Compound, System, Method, Remark, Reaction energy for dissociation at 0 K [eV]
F⁻ + WFCl3 dissociation channel of isolated WF2Cl3⁻, -, ωB97M-V//ωB97X-D3(BJ), not checked against measurements, 4.38
the gas-phase dissociation MoF5⁺ → MoF4⁺ + F, -, ωB97M-V//ωB97X-D3(BJ), not checked against measurements, 3.28
O⁺ production from gas-phase IO⁺ by loss of atomic iodine, -, ωB97M-V//ωB97X-D3(BJ), not checked against measurements, 6.15
gas-phase dissociation WMe4⁻ → WMe3⁻ + CH3, -, ωB97M-V//ωB97X-D3(BJ), not checked against measurements; spin-contaminated, 2.90
the gas-phase dissociation SnCl3(NEtMe)⁺ → SnCl3 + NEtMe⁺ (rearranged), -, ωB97M-V//ωB97X-D3(BJ), not checked against measurements; the ion is at best metastable, -0.51
the gas-phase dissociation Ag(NH3)⁺ → Ag + NH3⁺, -, ωB97M-V//ωB97X-D3(BJ), not checked against measurements, 4.70
gas-phase dissociation MoCpF2⁻ → MoCpF + F⁻, -, ωB97M-V//ωB97X-D3(BJ), not checked against measurements, 2.81
gas-phase dissociation GeH2(NHMe2)⁺ → GeH2 + HNMe2⁺, -, ωB97M-V//ωB97X-D3(BJ), not checked against measurements, 2.26
reaction GaCl3(CO)⁺(g) → GaCl3(g) + CO⁺(g), -, ωB97M-V//ωB97X-D3(BJ), not checked against measurements, 3.69
ReCl4⁺ → ReCl3⁺ + Cl (gas phase), -, ωB97M-V//ωB97X-D3(BJ), not checked against measurements, 3.15
AlCl(OSiH3)⁺ → Al(OSiH3)⁺ + Cl (gas phase), -, ωB97M-V//ωB97X-D3(BJ), not checked against measurements, 4.46
gas-phase dissociation Ti(NEt2)2⁻ → Ti(NEt2) + NEt2⁻, -, ωB97M-V//ωB97X-D3(BJ), not checked against measurements; a ground state's spin is unsure, 3.15
the gas-phase dissociation CH2(SiMe3)2⁺ → (CH3)2SiCH2Si(CH3)3 + CH3⁺, parent molecule: bis(trimethylsilyl)methane, ωB97M-V//ωB97X-D3(BJ), not checked against measurements, 5.02
gas-phase dissociation MgCl(NMe2)⁺ → Mg(NMe2) + Cl⁺, -, ωB97M-V//ωB97X-D3(BJ), not checked against measurements, 10.32
gas-phase dissociation Ti(OEt)2⁻ → Ti(OEt)⁻ + OEt, -, ωB97M-V//ωB97X-D3(BJ), not checked against measurements; a structure keeps a stray imaginary mode, 4.67
gas-phase NH3 elimination from AlCl3(NH3)⁻ yielding AlCl3⁻, -, ωB97M-V//ωB97X-D3(BJ), not checked against measurements, 0.55